Computed values

crystal, case, method, remark, mixing enthalpy ΔH_mix with respect to SnGeBi4Se8 and SnGeSb4Se8 in the same 2D structure [meV atom⁻¹]
SnGeBiSb3Se8, 2D sheet, DFT (r2SCAN), doubtful: it includes the strain energy of another functional's geometry, 2.539